First-principles data

DD-RSH-CAM with spin-orbit coupling gives monoclinic SbO(PO$_4$) in #15 a calculated VBM–CBM gap of 7.26 eV. PBEsol gives cubic TaNbRe$_2$ in #225 a calculated VBM–CBM gap of 0.00 eV. r2SCAN+rVV10 predicts that tetragonal Ta$_8$BiTe in #107 has a calculated VBM–CBM gap of 0.00 eV. r2SCAN gives a (20-1)-oriented surface of monoclinic Li$_{12}$Nb$_4$O$_{15}$(O$_2$) in #8 an E$_{surf}$ of 0.69 J/m^2. r2SCAN gives Chevrel-phase Mo$_3$Te$_4$ a bulk modulus B$_0$ of 37 GPa. r2SCAN+rVV10 gives hexagonal Ba$_7$Ga$_6$C$_{36}$ in #189 a calculated VBM–CBM gap of 0.00 eV. r2SCAN predicts that Ba2Y2Sc6In2Al2O3 in I4/mmm has a net spin moment of 0.00 Bohr magnetons per atom. r2SCAN+rVV10 gives tetragonal NaPaO$_3$ in #129 a bulk modulus B$_0$ of 124 GPa. r2SCAN predicts that cubic La$_{32}$Sb$_{31}$ in #221 (non-spin-polarized) has a mean atomic volume of 35.8 Å3/atom. HSE06 predicts that rhombohedral BaLa$_2$O$_4$ in #160 has a calculated VBM–CBM gap of 4.54 eV. r2SCAN gives tetragonal CuAlSiSe$_4$ in #82 a crystal density of 4.43 g/cc, a signed distance to the hull of all other phases (positive above) of 9 meV/atom and an E$_{coh}$ per atom of 3.83 eV atom⁻¹. When CuAlSiSe4 (tetragonal) is measured, the density is 4.23 g/cm³. r2SCAN predicts that a (111)-oriented surface of antiferrodistortive strontium titanium oxide has an E$_{surf}$ of 1.23 J/m^2. HSE06 predicts that cubic Ag$_3$NbSe$_2$S$_2$ in #216 has a net spin moment of 0.00 Bohr magnetons per atom. r2SCAN predicts that tetragonal Mg$_{11}$Zn$_4$TiS$_{16}$ in #121 has a bulk modulus B$_0$ of 64 GPa. the study of doping limits (r2SCAN, against HSE06's band edges) gives rhombohedral KNaIn$_2$S$_4$ in #166 a Fermi-level limit for hole doping, measured upward from the top of the valence band of 0.70 eV and an n-type doping limit (E$_{CBM}$ − E$_F$) of 0.60 eV. r2SCAN predicts that Ra2ZnTeO6 in P63mc has a formation energy from the elements of -2.13 eV atom⁻¹.